Calculated properties

r2SCAN+rVV10 run on α-cristobalite SiO2(101) terminated by 4.9 non-geminal single silanol groups per nm², reaction O-InMe2* + O3 → O-InMe(OOOMe)* (oxidant's insertion; following O-H* + InMe3 → O-InMe2* + CH4; the grafted In is bonded to one O and one OH of the surface), lateral cell area of 1.63 nm² (remark: not checked against measurements; one determinant describes ozone poorly; the surface has already gained unpaired spins) finished: activation energy from the adsorbed state = 0.04 eV
rev-vdW-DF2//r2SCAN+rVV10 run on dimerized Si(100)-(2×1) surface saturated with one H atom per dimer atom, reaction Si-H* + Ru(EtCp)(dmpd) → Si-Ru(EtCp)* + Hdmpd (Ru(EtCp)(dmpd) = (2,4-dimethylpentadienyl)(ethylcyclopentadienyl)ruthenium), slab cell with a surface area of 1.18 nm² (remark: r2SCAN+rVV10 missed its lab check on barriers; crowded by its periodic images) finished: activation barrier from the adsorbed state = 1.55 eV, saddle-point energy relative to the isolated reactants = 0.93 eV